Calculated properties

hydroxylated monoclinic HfO2(001) (bridging OH density 7.6 nm⁻²), band of the bend of OH bonded to two Hf (the highest in wavenumber of 4 such; 3 modes per cell) at the reacting site before the step O-H* + (O)2HfCl2* → (O)3HfCl* + HCl (earlier: HfCl4 binds at O-H and loses Cl as HCl, then the grafted group loses Cl as HCl to another O-H; one surface proton had also moved), 1.1 nm² supercell
functional: GGA-PBEsol
remark: not checked against measurements
out-of-plane IR intensity per cell: 0.4 km/mol